Computed values

With RPBE-D3//r2SCAN+rVV10, we obtain for AlMe3 adsorbed on Si(111), with one OH on each top Si atom (molecular adsorption, coverage 0.87 nm⁻²) (remark: not checked against measurements; an idealized termination) a ΔE_ads relative to ½ Al2(CH3)6(g) of -0.48 eV.

With r2SCAN, we obtain for Ta on Al's site in alpha-Al2O3 (R-3c) (in its lowest form at each charge) (remark: the supercell may bias an open shell's anisotropy; not checked against measurements) a lowest eigenvalue of the elastic dipole tensor in charge state 0 (positive for lattice expansion) of 15.2 eV, an intermediate eigenvalue of the elastic dipole tensor in charge state 0 (positive for lattice expansion) of 18.1 eV and a maximum eigenvalue of the elastic dipole tensor Pij for q = 0 (positive = expansive) of 18.1 eV.

With binary-encounter-Bethe (BEB) theory on Hartree-Fock orbitals with an ωB97M-V threshold, we obtain for gaseous RhF (name: rhodium monofluoride) (remark: not checked against measurements; Hartree-Fock's electronic state may differ from DFT's) an electron-impact total ionization cross section (TICS) at 70 eV of 6.57 Å², an electron-impact total ionization cross section (TICS) at 100 eV of 6.70 Å², an electron-impact total ionization cross section (TICS) at 200 eV of 5.81 Å², an electron-impact total ionization cross section (TICS) at 500 eV of 3.70 Å² and an electron-impact total ionization cross section (TICS) at 1000 eV of 2.32 Å².

Calculations on the reaction O-[C3H9Si]* + Ru(acac)3 → O-Ru(acac)2* + [C3H9Si]acac (Ru(acac)3 = tris(acetylacetonato)ruthenium) at a full inhibitor layer of (dimethylamino)trimethylsilane (bound by SiMe3(NMe2) + H* → SiC3H9* + C2H7N; 2.8 per nm²), less one molecule per cell, on a-SiO2 (4.1 OH/nm²) (in-plane cell area 1.45 nm²) with HSE06-D3(BJ)//r2SCAN+rVV10 (remark: not checked against measurements; a higher saddle may lie on the way; one patch of a glass that a learned potential made; the slab has a lower form) yield a TS energy relative to separated reactants of 2.77 eV.

With r2SCAN, we obtain for a Ga atom (bonded to 5 O; 3.82 Å from the defect) at interstitial H (charge +1; as a hydroxyl; nearest metals Ga at 2.3 Å, Zn at 2.4 Å, Zn at 2.5 Å, Ga at 2.6 Å and Zn at 3.2 Å) in non-crystalline InGaZnO4 formed by cooling at 3 kelvin per picosecond (remark: such values missed their lab check; a learned potential made the glass) a ⁷¹Ga quadrupole coupling constant (C_Q) of -6.6 MHz and an asymmetry parameter of the nuclear quadrupole interaction of 0.61.

Calculations on C adsorbed on Nb(110) (C coverage 1.6 atoms/nm², lowest-energy site) with BEEF-vdW on rescaled rev-vdW-DF2 geometries (remark: the same calculation in rev-vdW-DF2 missed its lab check on pure metals) yield an adsorption energy of carbon with respect to gaseous CH4 less 2 H2 (negative values are exothermic) of 0.43 eV.

Calculations on an O atom (bonded to 4 In at 2.09 to 2.36 Å) in non-crystalline In–Ga–Zn oxide with [In]:[Ga]:[Zn] = 4:1:1 (defect-free, melt-quenched sample 3) with r2SCAN with semicore states (remark: such values missed their lab check; a learned potential made the glass) yield a ¹⁷O C_Q of 2.44 MHz.

Calculations on hydroxylated monoclinic HfO2(001) with 7.6×10¹⁴ bridging OH/cm², after adsorbing 1.9×10¹⁴ HF/cm² (1.05 nm² slab cell) with r2SCAN+rVV10 yield a ΔV_vac relative to the unmodified surface, referenced to the bulk-like potential in the slab interior of -0.20 eV.

With B3LYP-D4/C-PCM with no outer waters, we obtain for aqueous [Sb(OH)6]⁻ (octahedral, singlet) an O–H bond length for the most positively charged H of 0.970 Å, a zero-point energy of 206.2 kJ/mol, a harmonic vibrational wavenumber of the in-phase Sb–ligand stretch of 555 cm⁻¹ and a number of atoms directly bonded to the antimony atom of 6.

Calculations on Cp-covered Si-terminated TaSi2(10-12) (slab cell with a surface area of 2.04 nm²) with r2SCAN+rVV10//rev-vdW-DF2 (remark: not checked against measurements; a forced packing, past saturation) yield a ΔEf per adsorbate at 5.9 nm^-2 vs. CH4(g) and H2(g), mean of 7.04 eV.

Calculations on the gas-phase dissociative electron attachment e⁻ + GaH2(SMe) → GaH2⁻ + SMe with B2GP-PLYP-D3(BJ)//ωB97X-D3(BJ) (remark: not checked against measurements) yield a 0 K thermochemical limit for the reaction of 2.48 eV.

With RPBE, we obtain for a single Ru atom adsorbed on the Ir(111) surface at 1/4 ML S coverage (remark: not checked against measurements; functionals disagree on its spin; the added element's arrangement is assumed) an adatom migration barrier for hopping in the most favourable direction of 0.413 eV.

Calculations on cyclo[C(C(CH)(CH3))CCHC(CH3)(O)CHCH] adsorbed on Ru(10-11) with rev-vdW-DF2 (remark: this method missed its lab check) yield a formation energy w.r.t. CH4(g) + H2O(g) + H2(g) of 7.18 eV.

With ωB97M-V//ωB97X-D3(BJ), we obtain for the gas-phase dissociation ScCl2(SH)⁻ → ScCl(SH)⁻ + Cl (remark: not checked against measurements) a D(0 K) of 5.42 eV.

With PBE0-D3(BJ)//ωB97X-D3(BJ), we obtain for gaseous Hf(NMe2)3(OH) (name: tris(dimethylamido)(hydroxo)hafnium) (remark: not checked against measurements; more diffuse functions might bind the anion more; the ion is at best metastable) an EA_adiab of -0.54 eV and a vertical detachment energy of the anion of 0.32 eV.

With r2SCAN+rVV10, we obtain for O-deficient, Sc-doped monoclinic ZrO2 (P21/c), 6.25% of cation sites holding Sc and 1.56% of O sites empty for charge neutrality (εxx = εyy = +2% referred to the polar phase's (001) plane, this phase's own lowest-energy orientation, one SQS realization, Zr30Sc2O63) (remark: not checked against measurements) a total energy relative to the ferroelectric orthorhombic (Pca2_1) film of -66.3 meV per formula unit.

Calculations on the gas-phase reaction WCl5 + cyclo[OSiH2OSiH2OSiH2] → W(OSiH2OSiH2OSiH2Cl)Cl4 (second reactant: a molecular model of a siloxane ring of three Si; surface modeled: silica) with PW6B95-D3(BJ)//ωB97X-D3(BJ) (remark: not checked against measurements; the new group bends back onto the metal, which a surface may not allow; strong spin-orbit coupling is left out; the bond is only partly broken in the product) yield a ΔH_rxn at 298 K of -62.8 kJ/mol.

With r2SCAN-D4//ωB97X-D3(BJ), we obtain for the gas-phase dissociative ionization e⁻ + AlH3(NCMe) → AlH2(NCMe) + H⁺ + 2 e⁻ (NCMe: acetonitrile) (remark: not checked against measurements) a 0 K thermochemical limit for the reaction of 16.76 eV.

Calculations on η2-CuAl with r2SCAN + Boltzmann transport (remark: this method missed its lab check) yield a xx component of the phonon-limited resistivity tensor at T = 373 K, a direction of 7.53 μΩ cm, a phonon-limited electrical resistivity along the b axis at 373 K, ρyy of 5.21 μΩ cm, an electron–phonon-limited resistivity ρzz(373 K) of 6.28 μΩ cm, a phonon-limited ρxz at T = 373 K of 0.895 μΩ cm and a ρph,avg at 373 K (average over directions) of 6.13 μΩ cm.

Calculations on butanethiol adsorbed on hydroxylated monoclinic ZrO2(-111), with 4.5 bridging OH per nm² (1.33 nm² cell) with transition-state theory on HSE06-D3(BJ)//r2SCAN+rVV10 (remark: not checked against measurements; includes a rearrangement of the surface) yield an Arrhenius Ea for molecular desorption at 250 °C of 1.28 eV, a 150 °C rate constant for desorption as the intact molecule, as log10(k/s⁻¹) of 2.6, a 250 °C rate constant for desorption as the intact molecule, as log10(k/s⁻¹) of 5.5, a 350 °C rate constant for desorption as the intact molecule, as log10(k/s⁻¹) of 7.5 and a 450 °C rate constant for desorption as the intact molecule, as log10(k/s⁻¹) of 8.9.

With RPBE//rev-vdW-DF2, we obtain for the reaction SiBr3Cl* → SiBr3* + Cl* on Si-terminated tetragonal MoSi2(112) an ETS relative to the gas-phase reactant of 0.97 eV.

With r2SCAN+rVV10, we obtain for the etch step (*N)2(*NH)Ge(NH2) + HF(g) → (*N)2(*NH)GeF + NH3(g) (HF replacing NH2; Ge in place of the reacting Si atom) on β-Si3N4(0001) surface with 6.0 NH2 groups and 6.0 NH groups per nm² (A_cell = 1.50 nm²) a highest occupied orbital energy of the initial slab on the absolute vacuum scale of -4.27 eV, a lowest unoccupied level of the slab relative to the vacuum level before reaction of -0.57 eV, a highest occupied eigenvalue of the reacted slab, referenced to the vacuum level, with no gas-phase products present of -4.50 eV and a bottom of the slab's unoccupied states relative to vacuum at the end of the step, with any evolved gas removed of -0.60 eV.

Calculations on regular Si-Si bond near the Si4O5N2/Si(001) interface (0.1 Å into the amorphous Si4O5N2 from interface 2, total charge 0, reaction: Si-Si + HF → Si-F + H-Si) with r2SCAN (remark: one path at one site in one model; the reactants have a lower arrangement; only H's modes are counted; not checked against measurements) yield a change in forward barrier height due to zero-point energy, for hydrogen of -0.148 eV, a zero-point energy correction to the forward activation energy, with deuterium of -0.104 eV, a ΔE_ZPE,rev (H) of -0.103 eV, a zero-point correction to the reverse barrier with deuterium of -0.073 eV, a ΔZPE of reaction for H of -0.045 eV and a change in reaction energy due to zero-point energy, deuterated of -0.032 eV.

With rev-vdW-DF2//r2SCAN+rVV10, we obtain for a neutral S atom on N's site in H-covered GaN(0001) with a 2×2 N-adatom reconstruction (in-plane supercell area 1.05 nm²) (remark: r2SCAN+rVV10 missed its lab check; may include the trapping of the dopant's carrier; the polar slab has an unscreened field) an E_seg(6→4), negative = favourable of -0.34 eV.

With LAK, we obtain for cubic Li2RhAl (F-43m, cubic) (remark: not checked against measurements) a ρ₀λ product (constant mean free path approximation) of 9.50 ×10⁻¹⁶ Ω m².

Calculations on a free-standing 0.8 nm thick (0001) film of hexagonal MoP (P-6m2, hexagonal) (5 atomic layers, Mo-terminated on both sides, ordered F adlayer of 5.5 atoms/nm² on the top surface) with r2SCAN (remark: not checked against measurements; for the clean film: magnetic here, unlike the bulk, perhaps spuriously) yield a [E(slab + n F) − E(slab) − (n/2) E(F2)]/n without ZPE of -4.33 eV.

Calculations on the gas-phase ion-pair formation e⁻ + MgCp(NHMe) → Mg(NHMe)⁺ + Cp⁻ + e⁻ with r2SCAN-D4//ωB97X-D3(BJ) (remark: not checked against measurements) yield a 0 K thermochemical limit for the reaction of 8.82 eV.

Calculations on a Si dangling bond (backed by two O and one Si) near the interface of SiO2 on Si(001) (model 2) (0.9 Å into the amorphous SiO2 from interface 1, total charge 0, reaction: Si-H → bare Si + H on a nearby anion) with HISS + transition-state theory with a kT/h prefactor (remark: one path at one site in one model; a route with other bond changes is lower; the same calculation in HSE06 missed its lab check) yield a log10 of the forward rate constant (s⁻¹) from the ZPE-corrected barrier at 125 °C of -35.2, a log10 of the forward rate constant (s⁻¹) from the ZPE-corrected barrier at 400 °C of -15.3, a log10 of the reverse-reaction rate per second with zero-point vibrational energy correction, 125 °C of 0.6 and a log10 of the reverse-reaction rate per second with zero-point vibrational energy correction, 400 °C of 5.8.

Calculations on one impact of a neutral 15 eV He atom on clean (100)-oriented tungsten surface (incident along the normal, on a line that passes 0.42 Å from W at the top and 1.76 Å from W 1.5 Å below the top, slab at 0 K) with r2SCAN molecular dynamics (remark: one trajectory, not a mean) yield a final kinetic energy Ek of the atoms left behind after a 91 fs simulation of 0.30 eV, an increase in potential energy at the end of the 91 fs run of 0.66 eV and a time-integrated power lost through damping to the surrounding solid at the end of the 91 fs trajectory of 0.01 eV.

Calculations on tetragonal YCuP2 (P4/nmm, tetragonal) (geometry optimized at the r²SCAN level) with HSE06 + Boltzmann transport with a constant mean free path (remark: the same calculation in r2SCAN missed its lab check; the mean Hall coefficient's sign depends on the scattering that is assumed; so anisotropic that a polycrystal's value can lie far from the mean; numerically unsure, as it hardly conducts in one direction) yield an ordinary RH at 295 K (H ∥ a, low-field limit, negative if electron-like) of 1.19 ×10⁻¹⁰ m³/C, an initial slope dρ_H/dB of the ordinary Hall resistivity at 295 K for B ∥ c (negative if electron-like) of 2.06 ×10⁻¹⁰ m³/C and a directionally averaged low-field Hall coefficient R0 at T = 295 K of 1.48 ×10⁻¹⁰ m³/C.

With optB88-vdW//rev-vdW-DF2, we obtain for SiH2N(CH3)2(ads) → N(CH3)2(ads) + SiH2(ads) on mixed-terminated (Ni/Si) NiSi(111) (remark: the same calculation in rev-vdW-DF2 missed its lab check) an activation energy from the adsorbed reactant of 0.64 eV.

Calculations on a Ga atom (bonded to 4 O; 2.65 Å from the defect) at interstitial H (charge +1; as a hydroxyl; nearest metals Ga at 2.3 Å, Zn at 2.5 Å, In at 2.5 Å, Ga at 2.6 Å and Zn at 2.9 Å) in amorphous In-Ga-Zn oxide (In:Ga:Zn = 2:1:2) with HSE06 on r2SCAN geometries (remark: such values missed their lab check; a learned potential made the glass) yield a ⁷¹Ga quadrupole coupling constant (C_Q) of 18.6 MHz.